First-principles data

harmonic free energies on optB88-vdW//rev-vdW-DF2 predicts that a NH3 adlayer on the Al/Cu-terminated (001) surface of η2-CuAl (axis setting b < c < a) (1.23 nm² surface supercell) (remark: not checked against measurements; rough, and ignores reactions) has an equilibrium coverage (200 °C, under 10 Pa of NH3) of 0.8 per nm², an equilibrium coverage (300 °C, under 10 Pa of NH3) of 0.0 per nm² and an equilibrium coverage (400 °C, under 10 Pa of NH3) of 0.0 per nm².
PBEsol predicts that the band of the antisymmetric C-H stretch of CH3 bonded to N (the lower in wavenumber of 2 such; one mode per cell) at the reacting site after the step O-HfCl3* + MeNH2 → O-HfCl2(NHMe)* + HCl (earlier: HfCl4 binds at O-H and loses Cl as HCl) on α-cristobalite SiO2(101) surface with 4.9 single silanol groups per nm² (1.6 nm² supercell) (remark: another conformer than in r2SCAN+rVV10; the product may have lower forms) has a mean length of the stretching bonds of 1.105 Å.
HSE06 gives La replacing Hf in ordered Hf0.5Zr0.5O2 (Pc, monoclinic) (total magnetic moment 3 μB for q = +2 and 2 μB for q = +1) (remark: the same atoms are lower as another defect; the spin is unsure; the host itself traps this carrier about as well) a transition level above valence band (+2/+1) of 0.41 eV and a transition level below conduction band (+2/+1) of 5.20 eV.
HSE06 predicts that Lu replacing Hf neighboring S replacing O in monoclinic HfO2 (charge 0, spin 1/2, on the O site with 3 Hf at a mean 2.08 Å, about C1 symmetry, nucleus: O with 2 Hf at 2.02 to 2.08 Å and 1 Lu at 2.17 Å, 3.06 Å from the atom with the most spin) (remark: this charge is never the stable one) has a net p spin on the atom (in its PAW sphere) of 0.014 electrons.
PBEsol predicts that polar orthorhombic (Pca21) HfO2 with La on 6.25% of the cation sites and Nb on 6.25% of the cation sites ((001) film at -2% biaxial strain, one quasi-random Hf28La2Nb2O64 cell, uniform polarization reversal through the tetragonal structure) (remark: the same calculation in r2SCAN+rVV10 missed its lab check; real films switch at far lower fields) has an intrinsic coercive field from the path's steepest slope (forward) of 12.5 MV/cm and an intrinsic coercive field from the path's steepest slope (backward) of 14.0 MV/cm.
HSE06 on r2SCAN+rVV10 geometries gives AlN with dual cation substitution by Be (12.5%) and Sn (12.5%) in the layered-hexagonal (h-BN-type) phase, layers held planar (zero stress, one Al36Be6Sn6N48 special quasirandom structure (SQS)) (remark: this method missed its lab check) a computed band gap (counting any defect levels) of 2.62 eV.
r2SCAN predicts that one B atom captured by the Nb monovacancy in Nb4N3 (I4/mmm, tetragonal) (most stable of the nonequivalent Nb vacancy sites, B neighboring 5 Nb) (remark: rough, from a coarse k-mesh) has a relaxation volume of 0.4 Å³.
HSE06 predicts that an Al vacancy near the interface of Si3N4 on the polar faces of Al0.25Ga0.75N (5.8 Å into the Al0.25Ga0.75N from interface 1, the metal face, (0001), of Al0.25Ga0.75N against Si3N4, at a site bonded to 4 N) (remark: one site in one model; the defect moves or rebonds away from this site; this method missed its lab check) has a transition level above valence band of Al0.25Ga0.75N (+4/+3) of 0.10 eV, a transition level below conduction band of Al0.25Ga0.75N (+4/+3) of 3.62 eV, a transition level above valence band of amorphous Si3N4 (+4/+3) of -0.72 eV, a transition level below conduction band of amorphous Si3N4 (+4/+3) of 5.17 eV, a transition level above valence band of Al0.25Ga0.75N (+3/0) of 0.98 eV and a transition level below conduction band of Al0.25Ga0.75N (+3/0) of 2.74 eV.
harmonic transition-state theory on RPBE//rev-vdW-DF2 predicts that the reaction Pt(CH3)2(cod)* → Pt(CH2)(CH3)(cod)* + H* on Pt(111) (cod: 1,5-cyclooctadiene) (remark: it probably has a faster way to split; the reactant is unbound in this method, so this means little) has a log10 of the forward rate constant in s⁻¹ (200 °C) of 4.5, a log10 of the forward rate constant in s⁻¹ (300 °C) of 6.0 and a log10 of the forward rate constant in s⁻¹ (400 °C) of 7.0.
RPBE predicts that the Cl-decorated Σ19 (331)[1-10] symmetric tilt GB in face-centred cubic Cu (GB solute coverage = 0.9 atoms nm⁻²) (remark: the same calculation in r2SCAN missed its lab check) has a segregation energy from its most stable site in bulk Cu (negative if bound) (most stable site) of -0.87 eV.
optB86b-vdW on r2SCAN geometries predicts that Re replacing Mo in MoSi2 (I4/mmm, tetragonal) (Δμi ≤ 0 and vacancy E_f ≥ 0 as the only bounds on the rich limits, no limits from other compounds) (remark: not checked against measurements; may not be converged with the cell's size) has a solution energy (Mo-rich, Re from bulk Re) of 0.36 eV and a solution energy (Si-rich, Re from bulk Re) of -1.01 eV.
r2SCAN gives a free-standing 3.1 nm thick (110) film of PtAl (P213) (54 atomic layers, both faces Al-terminated and cut 0.65 Å above the next Al/Pt layer, 300 K, current along [001]) (remark: not checked against measurements) a ballistic conductance per width (Fermi level shifted by -0.2 eV) of 11.0 G₀/nm, a ballistic conductance per width (Fermi level shifted by -0.1 eV) of 9.48 G₀/nm, a ballistic conductance per width (Fermi level shifted by +0.1 eV) of 9.42 G₀/nm and a ballistic conductance per width (Fermi level shifted by +0.2 eV) of 8.73 G₀/nm.
PBE0-D3(BJ)//ωB97X-D3(BJ) gives the reactant complex of the gas-phase abstraction Pt(CH3)2(CO)2 + OH → Pt(CH2)(CH3)(CO)2 + H2O (doublet) (remark: not checked against measurements) an enthalpy at 298 K relative to the separated reactants of -46.5 kJ/mol.
binary-encounter-Bethe (BEB) theory on G0W0 levels//ωB97X-D3(BJ) predicts that gaseous Sc(allyl)3 (name: tris(allyl)scandium) (remark: not checked against measurements) has a total electron-impact ionization cross section at 8 eV of 0.133 Å², a total electron-impact ionization cross section at 10 eV of 1.54 Å², a total electron-impact ionization cross section at 12 eV of 3.06 Å², a total electron-impact ionization cross section at 15 eV of 6.36 Å², a total electron-impact ionization cross section at 20 eV of 12.7 Å² and a total electron-impact ionization cross section at 30 eV of 21.6 Å².
HISS predicts that Si replacing Ga near the interface of SiO2 on the polar GaN surfaces (3.3 Å into the GaN from interface 1, the Ga face, (0001), of GaN against SiO2, at a site bonded to 4 N, Fermi level at the VBM of GaN, against Si and α-Ga) (remark: one site in one model; a hybrid's energy for a metal is a doubtful reference; not checked against measurements) has a formation energy (charge +1) of -3.53 eV, a formation energy (charge 0) of -0.11 eV and a formation energy (charge -1) of 4.06 eV.
optB88-vdW//rev-vdW-DF2 gives the reaction W(C6H6)2(g) + 9 CH3OH(g) → W(s) + 9 CO(g) + 12 CH4(g) (remark: this method missed its lab check, putting depositions too far uphill) an electronic reaction energy of -1.83 eV, a reaction free energy with each gas at 1 bar (200 °C) of -10.47 eV, a reaction free energy with each gas at 1 bar (300 °C) of -12.02 eV and a reaction free energy with each gas at 1 bar (400 °C) of -13.55 eV.
HSE06 ΔSCF on r2SCAN+rVV10 geometries gives a surface Si atom (bonded to Cl and 2 Si, and to F of the adsorbate; 1.9 Å below the adsorbate-free surface's top heavy atom; one of 2 alike) beside reacted SF4 (split into F2S (with no bond to the surface) and 2 × F (on Si)) on dimerized Si(100) (2×1) with a monolayer of Cl, one on each dimer atom (surface coverage 0.85 nm⁻²) (remark: its lab check passed, but had no case like this; other products may be lower) a core-level Si 2p3/2 binding energy (from the vacuum level of the adsorbate-free surface, calibrated to one measured line) of 107.09 eV and a core-level Si 2p3/2 binding-energy shift (relative to the substrate's own line) of 2.02 eV.
PBEsol ΔSCF on r2SCAN+rVV10 geometries gives a C atom (in C4H10Ga; bonded to 2 H, C and Ga; one of 2 alike) of reacted GaEt3 (split into C4H10Ga (on Ge) and C2H5 (on Si)) on bare Si0.5Ge0.5(100) in the p(2×2) buckled-dimer reconstruction (surface coverage 0.82 nm⁻²) (remark: not checked against measurements; one random arrangement of the alloy; other products may be lower) a core-level C 1s binding-energy shift (relative to C bonded to 2 H, C and Ga in gaseous GaEt3) of -0.78 eV.
r2SCAN predicts that substitutional Bi on the As site at the As-core vacancy-type Frank partial in GaAs (F-43m, cubic) ((111) stacking fault bounded by a 1/3⟨111⟩ partial running along ⟨110⟩, minimum-energy core found, linear defect density 1 per 16.0 Å) (remark: this method missed its lab check in Si; the clean core has a lower form, which was corrected for) has a binding energy to the dislocation (positive if they attract, Fermi level 0.09 eV above the valence band) of 1.36 eV and a binding energy to the dislocation (positive if they attract, Fermi level 0.85 eV above the valence band) of 0.83 eV.
r2SCAN predicts that Ge replacing Zr neighboring Si replacing Zr in monoclinic ZrO2 (charge 0, C1 symmetry, atom: the defect's Si, with 4 O as neighbours) has a single-atom (Einstein) wavenumber (stiffest axis, with all other atoms held) of 640 cm-1, a single-atom (Einstein) wavenumber (middle axis, with all other atoms held) of 623 cm-1 and a single-atom (Einstein) wavenumber (softest axis, with all other atoms held) of 511 cm-1.
rev-vdW-DF2 predicts that N(CH3)2 on the Si-terminated (10-12) surface of NbSi2 precovered with 5.9 N/nm² (1.53 nm² surface supercell) (remark: the surface itself rearranges; the layer has a lower arrangement that the search missed) has a shortest bond from adsorbate N to surface Si of 1.80 Å, a shortest bond from adsorbate N to surface Nb of 2.49 Å, a longest C-H bond length within the adsorbate of 1.10 Å and a C-N bond length within the adsorbate of 1.48 Å.
r2SCAN predicts that P segregated to the coincidence interface between Cu(111) and Ti(0001) (1 solute per 0.66 nm², 4:3 surface unit cell match, twist angle 30°, Ti strain -0.6% and -0.6%) (remark: not checked against measurements; an idealized interface, with no sites tried inside the Ti; the conductor would break within itself first) has a free-surface segregation energy from a substitutional site in bulk Cu (negative if bound) (solute on the Cu fracture surface) of -1.02 eV.
r2SCAN with HSE06 band edges predicts that Mo replacing C in Si2CN4 (Aea2, orthorhombic) (remark: less sure for a partly filled d or f shell; the host's gap may be too narrow) has a transition level above valence band (-1/-2) of 4.09 eV and a transition level below conduction band (-1/-2) of 1.68 eV.
r2SCAN+rVV10 gives a lone Bi adatom at a square-microfaceted A step on Ni(111) (remark: this method missed its lab check on barriers) a hopping barrier on the upper terrace of 0.124 eV, a hopping barrier along the step's foot of 0.283 eV, a barrier for descending the step by a hop, from its upper edge of 0.519 eV, a Ehrlich-Schwoebel barrier by a hop (descent saddle less terrace saddle) of 0.531 eV, a barrier for descending the step by exchange, from its upper edge of 0.477 eV and a Ehrlich-Schwoebel barrier by exchange (descent saddle less terrace saddle) of 0.489 eV.